## Zn2SbMn3O8 (R-3m, rhombohedral)
PBEsol+SOC results
remark: not the ground state
total magnetic moment per atom: 0.99 Bohr magnetons per atom

## Fe8Co3Pt2Ni3 (Amm2), +0.8% biaxial strain in the (100) plane
DFT (PBEsol) results
total magnetic moment per atom: 1.77 Bohr magnetons per atom

## HfTa2CrC4 (C2/m)
DFT (PBEsol) results
total magnetic moment per atom: 0.24 Bohr magnetons per atom

## CsPrS2 (R-3m), at 1 GPa
PBEsol+U results
remark: doubtful: the cell isn't fully relaxed
total magnetic moment per atom: 0.50 Bohr magnetons per atom

## Mn5Si2Al (I4/mmm, tetragonal), on the lattice of Mn5Ga2Al
v2-sregTM results
total magnetic moment per atom: 1.04 Bohr magnetons per atom

## molybdenum ruthenium iridium oxide (MoRuIrO6) (P3m1, trigonal)
DFT (PBEsol) results
total magnetic moment per atom: 0.21 Bohr magnetons per atom

## Cs2FeF5 (P4/mmm), on the lattice of Rb2FeF5
B1WC results
total magnetic moment per atom: 0.00 Bohr magnetons per atom

## titanium vanadium aluminum carbide (Ti5VAlC3) (R3m, rhombohedral), +1% uniaxial strain along [0001]
DFT (PBEsol) results
total magnetic moment per atom: 0.04 Bohr magnetons per atom

## intermetallic Ni3Sn (Pm-3m, cubic), on the lattice of Ni3Fe
DFT (PBEsol) results
total magnetic moment per atom: 0.00 Bohr magnetons per atom

## MgCoC4N4Se4 (I-4)
DFT-LDA results
total magnetic moment per atom: 0.21 Bohr magnetons per atom

## calcium lanthanum iridium oxide (CaLa2IrO6) (R-3, rhombohedral)
vdW-DF-cx results
total magnetic moment per atom: 0.10 Bohr magnetons per atom

## intermetallic RuNi2Ga (P4/mmm, tetragonal), on the lattice of FeNi2Ga
HISS results
remark: doubtful
total magnetic moment per atom: 0.72 Bohr magnetons per atom